Computed values

compound  symmetry  case  functional  remark  result
initially clean Ir(100) after adsorption of 3.4 I atoms per nm²  -  reaction I(g) → I(surface), 1.18 nm² surface cell  rev-vdW-DF2//r2SCAN+rVV10  r2SCAN+rVV10 missed its lab check  cumulative average reaction energy up to this coverage, starting from zero -3.44 eV
gaseous Mo(NtBu)2(NH2)2  -  name: diamidobis(tert-butylimido)molybdenum  G0W0@ωB97X-D3(BJ)//ωB97X-D3(BJ)  not checked against measurements  electron binding energy of occupied level 7, numbered downward from the highest with degenerate levels taken together 12.1 eV; electron binding energy of occupied level 8, numbered downward from the highest with degenerate levels taken together 12.5 eV; electron binding energy of occupied level 9, numbered downward from the highest with degenerate levels taken together 12.8 eV; electron binding energy of occupied level 10, numbered downward from the highest with degenerate levels taken together 13.0 eV; electron binding energy of occupied level 11, numbered downward from the highest with degenerate levels taken together 13.2 eV; electron binding energy of occupied level 12, numbered downward from the highest with degenerate levels taken together 13.8 eV
amorphous Ga-Zn oxide (Ga:Zn = 1:5)  -  Zn atom (bonded to 4 O; 2.74 Å from the defect) at interstitial H (charge -1; as a hydroxyl; nearest metals Zn at 2.3 Å, Zn at 2.4 Å, Zn at 2.5 Å, Ga at 2.5 Å and Zn at 2.7 Å)  HSE06 on r2SCAN geometries  such values missed their lab check; a learned potential made the glass; metals trap two of the electrons, and in HSE06 such forms are almost never as stable as charge +1; includes a lasting rearrangement of the glass  ⁶⁷Zn quadrupole coupling C_Q (eQV_zz/h) 16.6 MHz
In-Zn-O in the amorphous phase (In:Zn at. ratio 1:1)  -  O atom (bonded to 2 In and 2 Zn; 2.70 Å from the defect) (the lower in coupling of 2 such) at an O vacancy with one H 4.6 Å away (charge -1; as H on metal; the missing O was bonded to 3 In and 1 Zn; the metals nearest to the vacant site are In at 1.7 Å, In at 2.3 Å, In at 2.5 Å, In at 2.5 Å and Zn at 3.5 Å)  HSE06 on r2SCAN geometries  such values missed their lab check; a learned potential made the glass; it may ionize in a larger cell; metals trap two of the electrons, and in HSE06 such forms are almost never as stable as charge +1  ¹⁷O QCC (C_Q) -2.13 MHz
amorphous SiO2 with Si-CH3 at a density of 4.1 nm⁻²  -  one impact of a neutral 25 eV Ar atom, incident along the normal, on a line that passes 0.98 Å from H 1.2 Å above the top and 1.54 Å from H 1.4 Å above the top, slab at 0 K  r2SCAN molecular dynamics  the total energy wasn't well conserved; one trajectory, not a mean; a learned potential made the glass  kinetic energy of the remaining atoms at the end of the simulation (575 fs) 5.34 eV; end-of-run PE gain (after 575 fs) 4.74 eV; time-integrated power lost through damping to the surrounding solid at the end of the 575 fs trajectory 15.84 eV
clean C54-TiSi2(001)  -  surface Ti atom (bonded to 8 Si, and to O of the adsorbate; 0.1 Å above the adsorbate-free surface's top heavy atom; one of 2 alike) beside intact adsorbed Ti(OiPr)4, surface coverage 0.64 nm⁻²  r2SCAN+rVV10  the thin slab distorts; the surface is metastable, as it has a lower form  distance from Ti to its nearest bonded Si neighbour 2.63 angstrom; max. Ti-Si bond distance 2.94 angstrom; Ti–O(ads) bond length 1.95 angstrom
α-quartz GeO2  P3121  P on Ge's site next to a vacancy of Ge, charge -3  DFT (r2SCAN)  such values missed their lab check  initial-state ΔBE(O 1s) vs. defect-free crystal (single atom at r = 3.7 Å from defect center) -1.37 eV; initial-state ΔBE(O 1s) vs. defect-free crystal (single atom at r = 3.8 Å from defect center) -1.83 eV; initial-state ΔBE(O 1s) vs. defect-free crystal (single atom at r = 3.9 Å from defect center) -1.43 eV; initial-state ΔBE(O 1s) vs. defect-free crystal (single atom at r = 4.0 Å from defect center) -1.06 eV; initial-state ΔBE(Ge 2p) vs. defect-free crystal (single atom at r = 4.0 Å from defect center) -1.99 eV; initial-state ΔBE(O 1s) vs. defect-free crystal (single atom at r = 4.1 Å from defect center) -2.05 eV
Ta4N5  I4/m  Mg incorporated on the Ta sublattice (Mg_Ta)  DFT (r2SCAN)  not checked against measurements  defect formation energy of dissolved Mg, chemical potentials fixed by bulk Mg and bulk Ta -0.14 eV
MFM capacitor at V = 0 (film: Pca21 Hf0.5Zr0.5O2 (111), both electrodes: Ru (0001))  -  6 cation planes thick, ordered alloy, hcp Ru strained to fit the film, abrupt single-domain model, polarization counted from cubic fluorite, with Mg in place of all the outermost cations and 1 O removed for each outermost cation at its top interface, polarized toward the top interface  RPBE on r2SCAN+rVV10 geometries  the same calculation in HSE06 missed its lab check  Φ_n (P pointing away from the interface) 1.53 eV; conduction-band offset from the electrode Fermi level (P toward the interface) 2.09 eV; hole SBH at the interface on the tail side of the polarization vector 2.52 eV; hole injection barrier at the electrode to which the polarization points 1.96 eV
the reaction Al(dmap)(CH3)2* → Al(CH3)2* + dmap* on Al-terminated Ni2Al3(10-11)  -  dmap: 1-dimethylamino-2-propoxide  r2SCAN+rVV10//rev-vdW-DF2  this method puts whole depositions too far uphill  reaction energy E_rxn, non-interacting separate adsorbates -0.42 eV
gas-phase dissociative ionization e⁻ + SiCl(NMe2)3 → SiCl(NMe2)2 + NMe2⁺ (rearranged) + 2 e⁻  -  -  r2SCAN-D4//ωB97X-D3(BJ)  not checked against measurements  thermochemical threshold E_th(0 K) 9.79 eV
Li-P co-doped h-BN-like GaN (8.33% Li, 8.33% P of cation sites), constrained to be planar  -  relaxed lattice parameters and positions (zero stress), one Ga40Li4P4N48 SQS, no configurational averaging  DFT (r2SCAN)  not checked against measurements  ΔE relative to wurtzite 368.0 meV per formula unit
(2×1) reconstruction of clean Si(001)  -  band of the symmetric B-H stretch of BH2 bonded to two Ge (one mode per cell) at the reacting site after the step BH3(g) → BH2* + H* (at the two atoms of one dimer (bare Ge and bare Ge)), cell area 2.4 nm²  r2SCAN+rVV10  not checked against measurements; the product may have lower forms  I_IR per cell (E ⊥ surface) 17 km/mol
Ag solute at the CSL-matched Mo(110)‖Ru(0001) interface  -  most open Mo lattice site, one substitutional solute per 1.05 nm² of interface, 15:16 surface-cell coincidence, 24.7° rotation between lattices, Ru strain 3% / 0.9%  DFT (r2SCAN)  not checked against measurements; an idealized interface, with no sites tried inside the Ru  E_seg relative to a substitutional site in bulk Mo (negative if bound) -0.57 eV
monoclinic HfO2  -  pair made of S incorporated on the O sublattice and W incorporated on the Hf sublattice (S_O–W_Hf), charge +1, spin 1/2, on the O site with 4 Hf at a mean 2.20 Å, about C1 symmetry, nucleus: Hf with 7 O at 2.05 to 2.24 Å, 3.42 Å from the atom with the most spin  hybrid DFT (HSE06)  -  spin-up minus spin-down electron count in the atom's Voronoi cell 0.006 electrons; s-projected spin magnetization within the atom's PAW sphere 0.001 electrons; p-projected spin magnetization within the atom's PAW sphere 0.001 electrons; d-orbital spin population in the atom's PAW sphere 0.005 electrons
decomposition of chemisorbed or physisorbed SiClCH2CHCH2 to surface-bound SiCH2CHCH2 and Cl on Co/Si-terminated CoSi2(110)  -  -  harmonic transition-state theory on RPBE//rev-vdW-DF2  the surface itself rearranges  log10 of the forward rate coefficient in s⁻¹ at 200 °C 7.2; log10 of the forward rate coefficient in s⁻¹ at 300 °C 8.4; log10 of the forward rate coefficient in s⁻¹ at 400 °C 9.2
interstitial H near the interface of ZrO2/SiO2 on Si(001)  -  4.9 Å into the amorphous ZrO2 from interface 2, the first interface of SiO2 with ZrO2, bonded to 1 O at charge +1, bonded to 3 Zr at charge -1  HISS  one site in one model; shallow levels aren't counted  preferred charge state for a Fermi level at the Si valence-band edge 1 e; defect charge state with the Fermi level at the Si conduction band edge -1 e
gaseous WF2Cl  -  name: chlorodifluorotungsten  binary-encounter-Bethe (BEB) theory on G0W0 levels//ωB97X-D3(BJ)  not checked against measurements  ⟨σ_ion v⟩ for Maxwellian electrons at kT_e = 2 eV 2.9e-16 m³/s; ⟨σ_ion v⟩ for Maxwellian electrons at kT_e = 3 eV 2.2e-15 m³/s; ⟨σ_ion v⟩ for Maxwellian electrons at kT_e = 5 eV 1.4e-14 m³/s; ⟨σ_ion v⟩ for Maxwellian electrons at kT_e = 10 eV 7.1e-14 m³/s
amorphous InGaZnO4  -  reaction In-O + HF → In-F + H-O of one molecule with one In-O bond, at one 2.1 Å bond picked for a low product, with the attacked In bonded to 5 O, and the leaving O to 2 In and 2 Zn at angles of 101°, 119° and 128° to the bond, before the molecule comes  r2SCAN+rVV10  a learned potential made the glass  q_Bader(attacked In) 1.92 e; Bader charge on the leaving O atom -1.25 e
gaseous SnCl3(OtBu)  -  name: (tert-butoxo)trichlorotin  G0W0@ωB97X-D3(BJ)//ωB97X-D3(BJ)  -  electron binding energy of occupied level 1, numbered downward from the highest with degenerate levels taken together 10.8 eV
TaSi2  P6_222  C in an interstitial position (C_i), C in its ground-state site, adjacent to 2 Si and 1 Ta, diamond as the carbon reference state  DFT (r2SCAN)  not checked against measurements  solution energy E_sol excluding zero-point energy 3.45 eV
β-Si3N4(0001) with surface densities of 6.0 nm⁻² for NH2 and 6.0 nm⁻² for NH  -  band of the antisymmetric Hf-N stretch of NH2 bonded to Hf (mixed with the rock of NH2 bonded to Hf; the lower in wavenumber of 2 such; one mode per cell) at the reacting site after the step N-H* + N-Hf(NH2)3* → (N)2Hf(NH2)2* + NH3 (earlier: HfCl4 binds at N-H and loses Cl as HCl, then NH3 replaces the grafted group's Cl with NH2, releasing HCl (three times)), cell area 1.5 nm²  DFT (PBEsol)  not checked against measurements; the product may have lower forms  I_IR per cell (E ⊥ surface) 14 km/mol
gaseous Mo(NtBu)2H2  -  name: bis(tert-butylimido)dihydridomolybdenum  binary-encounter-Bethe (BEB) theory on Hartree-Fock orbitals with an ωB97M-V threshold  not checked against measurements  electron-impact total ionization cross section (TICS) at 10 eV 0.165 Å²
vapor-phase ligand metathesis of ReCl5 with AlH(CH3)2 giving ReHCl4 and Al(CH3)2Cl  -  -  ωB97X-D3(BJ)  -  length of the new rhenium–hydrogen bond in the first reaction product 1.63 angstrom; BO_Mayer(Re–H) of the new bond in product 1 0.94; Hirshfeld atomic charge of rhenium in product 1 0.43 e; distance between the newly bonded Al and Cl atoms in the second product 2.11 angstrom; Al–Cl Mayer bond order in the second product (new bond) 1.14; Hirshfeld charge on Al in the second product 0.58 e
In-Zn-O in the amorphous phase (In:Zn at. ratio 1:5)  -  O atom (bonded to 2 In and 2 Zn; 3.19 Å from the defect) at an O vacancy (charge +2; the missing O was bonded to 2 In and 2 Zn; nearest metals Zn at 2.3 Å, Zn at 2.4 Å, In at 2.4 Å, In at 2.7 Å and Zn at 2.9 Å)  DFT (r2SCAN)  not checked against measurements; a learned potential made the glass; without the cell's charged background, about 0.2 eV higher per unit of positive charge; with the core hole its sign may differ  initial-state oxygen 1s core-electron binding energy minus its mean value in the film without defects 0.29 eV; defect-induced initial-state shift in the O 1s binding energy of the same atom 0.23 eV
ZrHfO4  Pc  pair made of N incorporated on the O sublattice and Si incorporated on the Hf sublattice (N_O–Si_Hf), polar orthorhombic phase, Hf and Zr in alternate (001) planes, charge 0, spin 1/2, on the O site with 2 Hf and 1 Zr at a mean 2.11 Å, about C1 symmetry, nucleus: O with 2 Zr at 2.11 to 2.34 Å and 2 Hf at 2.15 to 2.22 Å, 2.9 Å from the atom with the most spin  hybrid DFT (HSE06)  this charge is never the stable one  p-projected spin magnetization within the atom's PAW sphere 0.013 electrons
SiH2Cl2(ads) → SiH2Cl(ads) + Cl(ads) on Mo3Si(110) (Si termination, Br precoverage 7.4 nm⁻²)  -  surface cell area 1.35 nm²  harmonic transition-state theory on RPBE//rev-vdW-DF2  the reactant is unbound in this method, so this means little  log10 of the forward rate coefficient in s⁻¹ at 200 °C -23.7; log10 of the forward rate coefficient in s⁻¹ at 300 °C -17.6; log10 of the forward rate coefficient in s⁻¹ at 400 °C -13.4
F⁻-induced Si–N bond scission in SiF3-NHSiF3 (a cluster representing silicon nitride) in water  -  associative pathway, 3 additional explicit waters, etchant concentration 1 mol/L  PBE0-D3(BJ)/SMD//B3LYP-D4  this method missed its lab check  Gibbs free energy of the fourth transition state (Si-N bond cleavage) relative to the separated reactants at 25 °C -39.3 kJ/mol; G_rel of the product complex (25 °C, reference: infinitely separated reactants) -58.5 kJ/mol
zinc-blende SiGe  -  pair made of P incorporated on the Ge sublattice and a Si-site vacancy (P_Ge–V_Si), ordered alloy, total magnetic moment 1 μB for q = 0 and 2 μB for q = -1  hybrid DFT (HSE06)  the spin is unsure  (−/0) charge transition level above the VBM 0.47 eV; (−/0) charge transition level below the CBM 0.62 eV
AlCo  Pm-3m  fully relaxed (123)[11-1] shear deformation  DFT (r2SCAN)  run without spin, though a magnetic state lies lower at the highest stress  minimum Co–Co distance at maximum stress among atoms that are neighbors in the unstrained crystal 2.6 angstrom; length of the longest original Co–Co bond at the stress maximum 3.23 angstrom; minimum Al–Al distance at maximum stress among atoms that are neighbors in the unstrained crystal 2.6 angstrom; length of the longest original Al–Al bond at the stress maximum 3.23 angstrom; smallest cobalt–aluminum separation at maximum stress between atoms that were neighbours at zero strain 2.42 angstrom; longest Co-Al distance at maximum stress among pairs that are neighbours in the undeformed lattice 2.70 angstrom
a single Cl adatom on bare wurtzite ZnO(10-10)  -  -  transition-state theory on r2SCAN+rVV10  this method missed its lab check on barriers; may depend on the cell and k-mesh  per-path rate constant for hopping in the direction with the second-lowest barrier at 25 °C 2e-06 s⁻¹; per-path rate constant for hopping in the direction with the second-lowest barrier at 100 °C 0.012 s⁻¹; per-path rate constant for hopping in the direction with the second-lowest barrier at 250 °C 250 s⁻¹; per-path rate constant for hopping in the direction with the second-lowest barrier at 400 °C 60000 s⁻¹
gas-phase abstraction Mo((CH3)3CN)2Cl2 + H → Mo(CH3C(CH2)(CH3)N)((CH3)3CN)Cl2 + H2  -  -  ωB97M-V//ωB97X-D3(BJ)  this method missed its lab check on transition metals' reaction enthalpies; a species has a lower, rearranged form  heat of reaction ΔH at 298 K -2.5 kJ/mol; ΔG of reaction at 100 °C and 1 bar -13.7 kJ/mol; ΔG of reaction at 200 °C and 1 bar -17.0 kJ/mol; ΔG of reaction at 300 °C and 1 bar -20.4 kJ/mol; ΔG of reaction at 400 °C and 1 bar -23.9 kJ/mol